Calculated properties

Crystal, Space group, Method, Result
HfZrIr4Zn2, P4/mmm, r2SCAN, volume 16 Å³ per atom
Ti3RuTe6, R-3, r2SCAN, mean field temperature 231 K; Curie Weiss temperature 220 K; magnon bandwidth 312 meV
CaRhIn2, Cmcm, r2SCAN, field gradient Vzz (In) 8.33 ×10²¹ V/m²; field gradient's asymmetry (In) 0.33; quadrupole coupling size (In) 155 MHz; highest NQR line (In) 25.7 MHz
PbZnBr4, I41/amd, r²SCAN+rVV10, volume 33 Å³ per atom
K3GaTe3, P21/c, r²SCAN+rVV10 shifted to the HSE06 gap, refractive index at long wavelengths 2.22; electronic permittivity 4.93; refractive index at 589 nm 2.41; birefringence at long wavelengths 0.059; birefringence at 589 nm 0.078; onset of direct absorption at 1 per μm 2.61 eV
CuNiF5, P-1, r²SCAN+U, shear modulus 29.4 GPa; Young's modulus 73.5 GPa; Poisson ratio 0.25; density 4.21 g/cm³; hydrostatic bulk modulus 41.9 GPa; universal anisotropy index 4.3
Ag2PbGeF8, P2/m, HSE06, calculated band gap 3.8 eV
Y4As3Te, Pmmm, r²SCAN+rVV10, plasma frequency 3.64 eV; rms Fermi velocity 7.55 ×10⁵ m/s; resistivity times mean free path 28.6 ×10⁻¹⁶ Ω m²; lowest plasma frequency 3.31 eV; highest plasma frequency 3.84 eV; resistivity times mean free path along best axis 26.0 ×10⁻¹⁶ Ω m²
LuIn2Sn, P4/mmm, r2SCAN, resistivity times mean free path along worst axis 11.8 ×10⁻¹⁶ Ω m²
AgZn4Al7, P-3m1, r2SCAN, nearest neighbours (Zn–Al) 2.73 Å; nearest neighbours (Ag–Al) 2.80 Å
La2NiGa7, P4mm, r2SCAN, states at the Fermi level per eV per atom of its element (La 5d) 0.25; states at the Fermi level per eV per atom of its element (La 4f) 0.075; states at the Fermi level per eV per atom of its element (Ni 3d) 0.22; states at the Fermi level per eV per atom of its element (Ga 4s) 0.035; states at the Fermi level per eV per atom of its element (Ga 4p) 0.14
Y3Co4B4N3, I4/mmm, r2SCAN, "electrons per atom (filled shells, Y 4d) 1.7; band centre from the Fermi level (filled shells, Y 4d) -3.79 eV; electrons per atom (filled shells, Co 3d) 7.9; band centre from the Fermi level (filled shells, Co 3d) -1.82 eV; electrons per atom (filled shells, B 2p) 2.3; band centre from the Fermi level (filled shells, B 2p) -4.32 eV"
BaLaZrN3, P21/m, r2SCAN, volume 18 Å³ per atom
MgPdCuAg, F-43m, r2SCAN, absorption of a small sphere in water (400 to 700 nm) 34 μm²/μm³; absorption of a small sphere in water (700 to 1350 nm) 1.5 μm²/μm³
Cs4TlBr6, R-3, r²SCAN+rVV10, "electrons per atom (filled shells, Cs 5p) 6.0; band centre from the valence band top (filled shells, Cs 5p) -7.45 eV; electrons per atom (filled shells, Tl 6s) 1.5; band centre from the valence band top (filled shells, Tl 6s) -4.72 eV; electrons per atom (filled shells, Tl 6p) 1.2; electrons per atom (filled shells, Br 4p) 5.6"
Nb2V4Si3C3, C2/c, r2SCAN, volume 12 Å³ per atom